Calculated properties

RbInAsH (P3m1) was studied in PBEsol on HSE06 bands with spin–orbit coupling, where its μ_n (directional avg., T = 300 K) equals 790.9 cm2/V·s, its basal-plane electron mobility at 300 K equals 1058 cm2/V·s, its 300 K electron mobility along the crystallographic c-axis equals 256.4 cm2/V·s, its μ_h (300 K, directional average) equals 85.67 cm2/V·s, its basal-plane hole mobility at 300 K equals 127.8 cm2/V·s and its hole mobility parallel to c at T = 300 K equals 1.436 cm2/V·s. InVO4-III was studied in DFT-r2SCAN, where its static dielectric constant ε_0 equals 8.9. TeSe3O8 (Ama2) (-3% uniaxial strain along [010]) was studied in r2SCAN+D3(BJ), where its volume equals 14.8 Å^3/atom. Within PET-OMAD-S (machine-learned potential), CdAs2 (I4_122) (-0.8% axial strain in the [001] direction) is found to have a strain energy of 0.230 meV/atom and a σ (uniaxial, tension positive) of -0.383 GPa.